Computed values

MgBeSe2 in I-42d, P on Se's site / r2SCAN, against HSE06's band edges / EC − ED 2.89 eV / distance of the deepest charge transition level from the closer band edge 1.23 eV / P acceptor transition level relative to the VBM 1.23 eV
Ge2La6S14Sn in P3, H_{i} / r2SCAN, against HSE06's band edges / EC − ED 0.96 eV / acceptor ionization energy 0.51 eV / distance of the deepest charge transition level from the closer band edge 0.51 eV / formation energy of H_i⁺ at the VBM 0.89 eV
As2BeSi in P-4m2, H_{i} / r2SCAN, against HSE06's band edges / EC − ED 0.50 eV / distance of the deepest charge transition level from the closer band edge 0.50 eV / acceptor ionization energy 0.81 eV / formation energy of H_i⁺ at the VBM 1.35 eV
I2Sn2Te in R-3m, H_{i} / r2SCAN+rVV10, against HSE06's band edges / EC − ED 0.97 eV / acceptor ionization energy 0.27 eV / distance of the deepest charge transition level from the closer band edge 0.27 eV / formation energy of H_i⁺ at the VBM 1.57 eV
Cs2Se3Si in C2/m, H_{i} / r2SCAN+rVV10, against HSE06's band edges / EC − ED 1.87 eV / acceptor ionization energy 1.28 eV / distance of the deepest charge transition level from the closer band edge 1.28 eV
Mg2TaBO6 in Pnma, interstitial F / r2SCAN, against HSE06's band edges / EC − ED 3.54 eV / acceptor ionization energy 2.39 eV / distance of the deepest charge transition level from the closer band edge 2.39 eV
Ga6Ge2S14Zn in C2, H_{i} / r2SCAN, against HSE06's band edges / EC − ED 0.79 eV / distance of the deepest charge transition level from the closer band edge 0.79 eV / formation energy of H_i⁺ at the VBM -0.55 eV
Zn3Ge2Se4S3 in C2221, As on Se's site / r2SCAN, against HSE06's band edges / EC − ED 2.18 eV / acceptor ionization energy 1.33 eV / distance of the deepest charge transition level from the closer band edge 1.33 eV / defect emission peak energy 0.92 eV / classical barrier for nonradiative carrier capture 0.38 eV
Be2MgSeTe2 in P3m1, H_{i} / r2SCAN+rVV10, against HSE06's band edges / EC − ED 2.12 eV / acceptor ionization energy 0.68 eV / distance of the deepest charge transition level from the closer band edge 0.68 eV / formation energy of H_i⁺ at the VBM 1.28 eV
cubic AsB in F-43m, H_{i} / r2SCAN+rVV10, against HSE06's band edges / EC − ED 1.20 eV / acceptor ionization energy 1.04 eV / distance of the deepest charge transition level from the closer band edge 0.78 eV / formation energy of H_i⁺ at the VBM 2.44 eV
ordered Cd0.75Zn0.25Te in I-42m, H_{i} / r2SCAN+rVV10, against HSE06's band edges / EC − ED 0.68 eV / acceptor ionization energy 1.03 eV / distance of the deepest charge transition level from the closer band edge 0.68 eV / formation energy of H_i⁺ at the VBM 1.09 eV
Lu2O7Si2 in P4_32_12, F_{i} / r2SCAN, against HSE06's band edges / EC − ED 5.36 eV / distance of the deepest charge transition level from the closer band edge 1.87 eV / acceptor ionization energy 1.87 eV
BeTe4Zn3 in R3m, H_{i} / r2SCAN+rVV10, against HSE06's band edges / EC − ED 2.13 eV / acceptor ionization energy 0.53 eV / distance of the deepest charge transition level from the closer band edge 0.53 eV / formation energy of H_i⁺ at the VBM 1.39 eV
wurtzite AlAs in P63mc, interstitial H / r2SCAN, against HSE06's band edges / EC − ED 1.48 eV / acceptor ionization energy 0.92 eV / distance of the deepest charge transition level from the closer band edge 0.92 eV / formation energy of H_i⁺ at the VBM 1.27 eV
C3In2N6 in R-3c, Sn_{In} / r2SCAN, against HSE06's band edges / EC − ED 0.95 eV / distance of the deepest charge transition level from the closer band edge 0.95 eV
Lu2Ge2O7 in P41212, interstitial Cl / r2SCAN, against HSE06's band edges / EC − ED 3.10 eV / acceptor ionization energy 2.54 eV / distance of the deepest charge transition level from the closer band edge 2.54 eV
T2-Al2C2Mg, B_{C} / r2SCAN+rVV10, against HSE06's band edges / EC − ED 2.15 eV / acceptor transition level of the dopant relative to the valence-band maximum 0.65 eV / distance of the deepest charge transition level from the closer band edge 0.65 eV
AlBaO6PrTi in P2_1/m, Na_{i} / r2SCAN, against HSE06's band edges (remark: 4f levels left out) / EC − ED 0.62 eV / distance of the deepest charge transition level from the closer band edge 0.62 eV
MgAl2O4 in P3m1, N on O's site / r2SCAN, against HSE06's band edges / EC − ED 5.62 eV
Ba5SrO6 in C2/m, interstitial Au / r2SCAN, against HSE06's band edges / EC − ED 0.28 eV / distance of the deepest charge transition level from the closer band edge 0.28 eV
(As4S5)(S8)3 in P1, P on S's site / r2SCAN+rVV10, against HSE06's band edges / EC − ED 2.79 eV / acceptor ionization energy 1.98 eV / distance of the deepest charge transition level from the closer band edge 1.15 eV / acceptor-related emission peak energy 1.73 eV / classical barrier for nonradiative carrier capture 3.05 eV
Ba4Ca4F19H5Sr4 in P-42m, V_{H} / r2SCAN, against HSE06's band edges / EC − ED 1.15 eV / acceptor ionization energy 4.38 eV / distance of the deepest charge transition level from the closer band edge 1.15 eV
Al2GeO5 in Cc, interstitial F / r2SCAN, against HSE06's band edges / EC − ED 3.52 eV / acceptor ionization energy 2.51 eV / distance of the deepest charge transition level from the closer band edge 2.51 eV
BeTe in Pnma, interstitial H / r2SCAN, against HSE06's band edges / EC − ED 2.01 eV / acceptor ionization energy 0.78 eV / distance of the deepest charge transition level from the closer band edge 0.78 eV / formation energy of H_i⁺ at the VBM 0.83 eV